{"compound": "Si₂H₆* decomposition to SiH₃SiH₂* and H* on the (111) face of iridium carrying 3.1 acetylacetonate groups per square nanometer", "system": "1.61 nm² cell, acac: acetylacetonate", "method": "harmonic transition-state theory on r2SCAN+rVV10//rev-vdW-DF2", "remark": "the same calculation in rev-vdW-DF2 missed its lab check on clean surfaces' barriers; the layer rearranges into a lower form than its reference; the layer rearranges into a higher form than its reference, and a lower one may exist; the layer has a lower arrangement that the search missed; the barrier may be too high, as the path starts above the reactants' lowest state; the search may have missed a lower arrangement of the layer; the saddle is mainly another motion than the bond's breaking", "log10 of the site-normalized backward rate constant in s⁻¹ at unit coverages, 300 °C": -7.0}
{"compound": "the reaction SiClI* → SiCl* + I* on Si-terminated TaSi2(10-12)", "method": "harmonic transition-state theory on RPBE//rev-vdW-DF2", "remark": "the surface itself rearranges", "log10 of the site-normalized backward rate constant in s⁻¹ at unit coverages, 300 °C": 6.3}
{"compound": "the reaction MoO2* → MoO* + O* on Mo(110) precovered with 10.7 O per nm²", "system": "1.12 nm² cell", "method": "harmonic transition-state theory on RPBE//rev-vdW-DF2", "remark": "the layer rearranges into a higher form than its reference, and a lower one may exist; an adsorbed state may be short-lived; the layer has a lower arrangement that the search missed; the barrier may be too high, as the path starts above the reactants' lowest state; the saddle has no imaginary mode on a rigid slab; the barrier may be too low, as DFT didn't follow the whole path", "log10 of the site-normalized backward rate constant in s⁻¹ at unit coverages, 300 °C": -3.1}
{"compound": "reaction of adsorbed CuCl with adsorbed Si to give adsorbed Cu and adsorbed SiCl on the (111) surface of copper", "method": "harmonic transition-state theory on optB88-vdW//rev-vdW-DF2", "remark": "the same calculation in rev-vdW-DF2 missed its lab check on barriers; the saddle is only one stage's, and another may be higher; DFT didn't follow the whole path", "log10 of the site-normalized backward rate constant in s⁻¹ at unit coverages, 300 °C": 11.4}
{"compound": "RuO₂(ads) → RuO(ads) + O(ads) on Ru(0001) at a C precoverage of 3.9 nm⁻²", "system": "in-plane cell area 1.02 nm²", "method": "harmonic transition-state theory on r2SCAN+rVV10//rev-vdW-DF2", "remark": "the same calculation in rev-vdW-DF2 missed its lab check on clean surfaces' barriers; the layer rearranges into a higher form than its reference, and a lower one may exist; the search may have missed a lower arrangement of the layer", "log10 of the site-normalized backward rate constant in s⁻¹ at unit coverages, 300 °C": 9.1}
{"compound": "scission of SiH₂I₂* into SiHI₂* and H* on the (100) face of the δ phase of Ni₂Si terminated by Ni (axes b < a < c)", "method": "harmonic transition-state theory on rev-vdW-DF2", "remark": "this method missed its lab check on barriers; it probably has a faster way to split", "log10 of the site-normalized backward rate constant in s⁻¹ at unit coverages, 300 °C": 8.7, "log10 of the reaction probability per incident gas molecule at 300 °C": 0.0}
{"compound": "the reaction Mo(NH2)Br3* → Mo(NH)Br3* + H* on Mo/N-terminated β-Mo2N(001)", "method": "harmonic transition-state theory on rev-vdW-DF2", "remark": "this method missed its lab check on barriers; the program warned about an electronic state", "log10 of the site-normalized backward rate constant in s⁻¹ at unit coverages, 300 °C": 1.9}
{"compound": "the reaction SiClI2* → SiClI* + I* on Si-terminated C49-TiSi2(021) (axes a < c < b)", "method": "harmonic transition-state theory on r2SCAN+rVV10//rev-vdW-DF2", "remark": "the same calculation in rev-vdW-DF2 missed its lab check on barriers; the barrier may be far too high, as the path may not begin at the reactant's lowest pose", "log10 of the site-normalized backward rate constant in s⁻¹ at unit coverages, 300 °C": 2.6}
{"compound": "elementary step Ti(CH₃)Cl₃* + AlI₃* → Ti(CH₃)Cl₂* + AlClI₃* on the Al-terminated (110) surface of γ-TiAl", "method": "harmonic transition-state theory on optB88-vdW//rev-vdW-DF2", "remark": "the same calculation in rev-vdW-DF2 missed its lab check on barriers; a bond is so stretched that an adsorbate may be little more than its pieces; the program warned about an electronic state; the path may rise further; only an estimate, as no saddle converged; a reactant or product has no intact minimum; further bonds break past the saddle", "log10 of the site-normalized backward rate constant in s⁻¹ at unit coverages, 300 °C": 5.1}
{"compound": "the reaction Rh(cyclo[CH2CH2CHCHCH2CHCHCH])(Cp)* → Rh(Cp)* + cyclo[CH2CH2CHCHCH2CHCHCH]* on Rh(111)", "method": "harmonic transition-state theory on optB88-vdW//rev-vdW-DF2", "remark": "the same calculation in rev-vdW-DF2 missed its lab check on barriers; close to its periodic image, so may depend on the cell's size; DFT didn't follow the whole path; the saddle is mainly another motion than the bond's breaking", "log10 of the site-normalized backward rate constant in s⁻¹ at unit coverages, 300 °C": 0.9}
{"compound": "elementary step CH₃CH* + * → CH₃* + CH* on tetragonal MoSi₂(112) with Si termination", "method": "harmonic transition-state theory on optB88-vdW//rev-vdW-DF2", "remark": "the same calculation in rev-vdW-DF2 missed its lab check on barriers; the surface itself rearranges", "log10 of the site-normalized backward rate constant in s⁻¹ at unit coverages, 300 °C": -9.9}
{"compound": "the reaction CNH2* → NH2* + C* on Al-terminated Al3Ta(110)", "method": "harmonic transition-state theory on RPBE//rev-vdW-DF2", "remark": "a lower minimum than the products' lies just after the saddle", "log10 of the site-normalized backward rate constant in s⁻¹ at unit coverages, 300 °C": 0.4}
{"compound": "reaction HCl* + O* → OH* + Cl* on Al-terminated θ-CuAl2(001)", "method": "harmonic transition-state theory on RPBE//rev-vdW-DF2", "remark": "a lower minimum than the products' lies just after the saddle; no saddle, as the path falls straight to the products", "log10 of the site-normalized backward rate constant in s⁻¹ at unit coverages, 300 °C": 6.9}
{"compound": "Si₂H₆_ad + I_ad → SiH₃SiH₂_ad + HI_ad on TiSi(210) (Si-terminated, b < c < a)", "method": "harmonic transition-state theory on r2SCAN+rVV10//rev-vdW-DF2", "remark": "the same calculation in rev-vdW-DF2 missed its lab check on barriers; the barrier may be far too high, as the path may not begin at the reactant's lowest pose; only an estimate, as no saddle converged", "log10 of the site-normalized backward rate constant in s⁻¹ at unit coverages, 300 °C": 2.9}
{"compound": "CoH(PF₃)₄(a) → Co(PF₃)₄(a) + H(a) on the Si-terminated (111) face of CoSi₂", "method": "harmonic transition-state theory on RPBE//rev-vdW-DF2", "remark": "the surface itself rearranges", "log10 of the site-normalized backward rate constant in s⁻¹ at unit coverages, 300 °C": 9.3}
{"compound": "the reaction Al(CH3)2ClI* → Al(CH3)2Cl* + I* on Al-terminated Al3Ti(110)", "method": "harmonic transition-state theory on RPBE//rev-vdW-DF2", "remark": "an adsorbate has partly split", "log10 of the site-normalized backward rate constant in s⁻¹ at unit coverages, 300 °C": 8.8}
{"compound": "surface reaction SiN_ads → N_ads + Si_ads on the mixed Ni–Si termination of NiSi(111)", "method": "harmonic transition-state theory on RPBE//rev-vdW-DF2", "remark": "a lower minimum than the products' lies just after the saddle", "log10 of the site-normalized backward rate constant in s⁻¹ at unit coverages, 300 °C": 2.8}
{"compound": "AlClI₂* → AlClI* + I* on Al/Co-terminated CoAl(110)", "method": "harmonic transition-state theory on r2SCAN+rVV10//rev-vdW-DF2", "remark": "the same calculation in rev-vdW-DF2 missed its lab check on barriers; a bond is so stretched that an adsorbate may be little more than its pieces; the slab's lower magnetic state isn't used", "log10 of the site-normalized backward rate constant in s⁻¹ at unit coverages, 300 °C": 5.4}
{"compound": "P2(ads) → 2 P(ads) on mixed-terminated (Al/Rh) RhAl(110)", "method": "harmonic transition-state theory on RPBE//rev-vdW-DF2", "log10 of the site-normalized backward rate constant in s⁻¹ at unit coverages, 300 °C": 7.9}